Computed values

Task: estimate the PBEsol result for the neutral aluminum vacancy (V_Al) (next to 6 Al and 6 Ta) in hexagonal TaCrAlC (P-6m2) (32-atom simulation cell).
Answer: average nearest-neighbor outward relaxation at the defect site -0.012 Å and maximum atomic displacement in the host lattice 0.076 Å

Task: estimate the r²SCAN result for a neutral P vacancy (site 3 of 4) in In2AlP2As (Cm) (36-atom cell).
Answer: average nearest-neighbor outward relaxation at the defect site -0.118 Å and maximum atomic displacement in the host lattice 0.565 Å

Q: What does r²SCAN give for a neutral tin-on-zirconium antisite (Sn_Zr) in trigonal ZrCuSn (P31m) (27-atom simulation cell)?
A: The average nearest-neighbor outward relaxation at the defect site is 0.017 Å and the maximum atomic displacement in the host lattice is 0.413 Å.

Q: What does r²SCAN give for a neutral carbon-on-chlorine antisite (C_Cl) in tetragonal RbNiC2N2Cl (I4/mmm) (28-atom simulation cell)?
A: The average nearest-neighbor outward relaxation at the defect site is -1.243 Å and the maximum atomic displacement in the host lattice is 1.243 Å.

Q: What does r²SCAN give for the neutral platinum vacancy (V_Pt) (9-fold site) in trigonal ThPtAl (P31m) (54-atom simulation cell)?
A: The average nearest-neighbor outward relaxation at the defect site is -0.004 Å and the maximum atomic displacement in the host lattice is 0.071 Å.

Task: estimate the PBEsol result for a neutral aluminum-on-nickel antisite (Al_Ni) in rhombohedral CoNiAl6 (R3m) (32-atom simulation cell).
Answer: average nearest-neighbor outward relaxation at the defect site 0.059 Å and maximum atomic displacement in the host lattice 0.188 Å

Task: estimate the r²SCAN result for a neutral manganese-on-rhodium antisite (Mn_Rh) in tetragonal TiMnRh2 (P4/mmm) (32-atom simulation cell).
Answer: average nearest-neighbor outward relaxation at the defect site 0.002 Å and maximum atomic displacement in the host lattice 0.079 Å

Q: What does r²SCAN give for the neutral magnesium vacancy (V_Mg) (site 5 of 5) in tetragonal CaMg14Hf (P4/mmm) (32-atom simulation cell)?
A: The average nearest-neighbor outward relaxation at the defect site is -0.018 Å and the maximum atomic displacement in the host lattice is 0.291 Å.

Q: What does r²SCAN give for the neutral iron vacancy (V_Fe) in cubic ScFe4Ga (F-43m) (24-atom simulation cell)?
A: The average nearest-neighbor outward relaxation at the defect site is -0.029 Å and the maximum atomic displacement in the host lattice is 0.091 Å.

Q: What does r²SCAN give for the neutral strontium vacancy (V_Sr) in tetragonal SrLa2Ag (P4mm) (32-atom simulation cell)?
A: The average nearest-neighbor outward relaxation at the defect site is -0.072 Å and the maximum atomic displacement in the host lattice is 0.708 Å.

Q: What does r²SCAN give for the neutral hafnium vacancy (V_Hf) in tetragonal Hf2AgZn2 (P4/mbm) (30-atom simulation cell)?
A: The average nearest-neighbor outward relaxation at the defect site is -0.183 Å and the maximum atomic displacement in the host lattice is 0.362 Å.

Q: What does r²SCAN give for a neutral Pt vacancy in ScPt2Ag (I4/mmm) (32-atom cell)?
A: The average nearest-neighbor outward relaxation at the defect site is -0.025 Å and the maximum atomic displacement in the host lattice is 0.099 Å.

Q: What does r²SCAN give for the neutral tantalum vacancy (V_Ta) (next to 8 Fe) in tetragonal Ta4CrFe3 (P4/mmm) (32-atom simulation cell)?
A: The average nearest-neighbor outward relaxation at the defect site is -0.046 Å and the maximum atomic displacement in the host lattice is 0.081 Å.

Task: estimate the PBEsol result for the neutral iodine vacancy (V_I) (site 3 of 4) in monoclinic Cs2HgI4 (cesium tetraiodomercurate(II)) (P2_1) (28-atom simulation cell).
Answer: average nearest-neighbor outward relaxation at the defect site 1.407 Å and maximum atomic displacement in the host lattice 1.411 Å

Q: What does PBEsol give for the neutral silver vacancy (V_Ag) (4-fold site) in orthorhombic SrAg5Se4 (Immm) (30-atom simulation cell)?
A: The average nearest-neighbor outward relaxation at the defect site is 0.046 Å and the maximum atomic displacement in the host lattice is 0.070 Å.

Task: estimate the r²SCAN result for the neutral platinum vacancy (V_Pt) (8-fold site) in tetragonal YPt3Ga4 (P4/mmm) (32-atom simulation cell).
Answer: average nearest-neighbor outward relaxation at the defect site -0.165 Å and maximum atomic displacement in the host lattice 0.169 Å